HISS gives a V_O–2H complex near the Al2O3/GaN(0001) interface (4.8 Å into amorphous Al2O3 from interface 1 (Ga face, (0001), of GaN)) (remark: one site in one model; a lower state of another sort isn't counted; a lower structure may be missing; not checked against measurements) a −ΔE for the capture of 2 free H atoms, with q = +2 before and after capture of 6.09 eV and an E_b(2 H), free-atom reference, positive if bound, E_F = E_VBM + E_g/2 of GaN of 6.09 eV.

DFT (r2SCAN) gives a V_O–2H complex near the Al2O3/In0.5Ga0.5As(110) interface (within the amorphous Al2O3 network, 0.3 Å beyond interface 1, where the upper (110) surface of In0.5Ga0.5As joins it) (remark: one site in one model; includes a wider rearrangement of the stack; the carrier is trapped on other atoms nearby; not checked against measurements) a −ΔE for the capture of 2 free H atoms, with q = +1 before and after capture of 3.21 eV.

HISS gives an O vacancy with added 2 H near the interface of amorphous Al2O3 on amorphous SiO2 (5.2 Å into the amorphous Al2O3 from interface 1) (remark: one site in one model; includes a wider rearrangement of the stack; the passivant doesn't stay bonded at the defect; not checked against measurements) a −ΔE for the capture of 2 free H atoms, with q = +1 before and after capture of 3.94 eV.

HSE06+D3(BJ) predicts that a V_O carrying 2 extra H atoms near the amorphous HfO2/single-layer MoS2 interface (a-HfO2 side of interface 1, d = 1.1 Å) (remark: one site in one model; the defect moves or rebonds away from this site; a lower structure may be missing; not checked against measurements) has a −ΔE for the capture of 2 free H atoms, with q = +2 before and after capture of 4.38 eV.

HISS gives O vacancy decorated with 2 H atoms near the amorphous ZrO2/amorphous Al2O3 interface (a-Al2O3 side of interface 1, d = 0.1 Å) (remark: one site in one model; the defect moves or rebonds away from this site; a lower structure may be missing; a nearby site is lower; a lower state of another sort isn't counted; not checked against measurements) a −ΔE for the capture of 2 free H atoms, with q = +2 before and after capture of 3.35 eV.